Calculated properties

When AgCdAlTe3 (space group Cm) is calculated with GW (G₀W₀@r2SCAN), the theoretical electronic band gap is 1.55 eV.
We ran r2SCAN shifted to the HSE06 gap on Rb2SbB3O8 (space group P21/c, #14) and found that its refractive index along the c axis at 589 nm is 1.63, its refractive index for 589 nm light polarised parallel to the b-axis is 1.65 and its index of refraction for 589 nm light polarized perpendicular to the bc-plane is 1.68.
When HfTeS (space group P3m1, #156) is calculated with r2SCAN+rVV10, the electric field gradient Vzz at Hf is -1.83 ×10²¹ V/m², the Hf quadrupolar asymmetry parameter ηQ is 0.00, the size of the Hf NMR quadrupolar coupling CQ is 149 MHz, the highest Hf NQR frequency is 31.9 MHz, the electric field gradient Vzz at Te is -6.85 ×10²¹ V/m² and the Te quadrupolar asymmetry parameter ηQ is 0.00.
We ran r²SCAN on Y4PdZn2Al (space group R-3m, #166) and found that its mean imaginary part of the interband dielectric function from 800 to 2500 nm is 26.
We ran HSE on C11H10Cl2CuIN2S2 (space group P-1, #2) and found that its theoretical minimum vertical gap between the valence and conduction bands is 2.86 eV, its theoretical Eg (with SOC) is 2.81 eV and its theoretical SOC-corrected minimum direct gap is 2.81 eV.
When SnTe2 (space group Pbca, #61) is calculated with r2SCAN+rVV10, the modulus of rigidity (G) is 1.8 GPa, the E-modulus is 5.4 GPa, the negative ratio of transverse to axial strain is 0.47, the ρ_calc is 5.78 g cm⁻³, the hydrostatic bulk modulus is 31.7 GPa and the universal anisotropy index A^U is 1.9.
When ScIr2Ga3 (space group Cmcm, #63) is calculated with r²SCAN, the Sc 3d partial density of states at the Fermi level per eV per Sc atom is 0.45, the Ir 5d partial density of states at the Fermi level per eV per Ir atom is 0.37, the Ga 4s partial density of states at the Fermi level per eV per Ga atom is 0.037 and the Ga 4p partial density of states at the Fermi level per eV per Ga atom is 0.22.
We ran r²SCAN on Sr2CuSn3 (space group Fmmm, #69) and found that its density of states at the Fermi level with spin-orbit coupling is 0.20 per eV per atom.
We ran r²SCAN on Fe3Rh3Si2 (space group R3m, #160) and found that its mean Bader effective charge QB of Fe is 0.48 e, its mean Bader effective charge QB of Rh is -0.74 e and its mean Bader effective charge QB of Si is 0.39 e.
We ran r2SCAN+rVV10 on ThAsTe (space group P4/nmm, #129) and found that its mean Bader effective charge QB of Th is 1.95 e, its mean Bader effective charge QB of As is -0.88 e and its mean Bader effective charge QB of Te is -1.07 e.
When Sc4SbAsTe2 (space group P2/m, #10) is calculated with r²SCAN, the Sc 3d partial density of states at the Fermi level per eV per Sc atom is 0.90, the Sb 5s partial density of states at the Fermi level per eV per Sb atom is 0.004, the Sb 5p partial density of states at the Fermi level per eV per Sb atom is 0.070, the As 4s partial density of states at the Fermi level per eV per As atom is 0.006, the As 4p partial density of states at the Fermi level per eV per As atom is 0.049 and the Te 5s partial density of states at the Fermi level per eV per Te atom is 0.004.
When Tl2FeP2O6 (space group C2/m, #12) is calculated with r2SCAN+U, the electron effective mass for density of states calculations is 3.9 m_e, the Nc at 300 K is 1.9e+20 cm^-3, the CB1–CB2 separation within the CBM spin channel is 0.08 eV, the hole effective mass is 11 m_e, the mdh* is 14 m_e and the NV (300 K) is 1.4e+21 cm^-3.